DFT results

Within GGA-PBEsol, the open ledge with line direction [11-2] on the (111)-oriented surface of Co (Fm-3m, #225) (vicinal model: unreconstructed (243), single-height steps, terrace width = 7.3 Å) is found to have a relaxation-induced lowering of the step energy E_step per repeat unit along the edge of 63 meV, an additional missing neighbours per period along the step compared with the terraces (within 2.94 Å) of 4, a period along the step edge of 4.24 Å and a step height of 2.00 Å.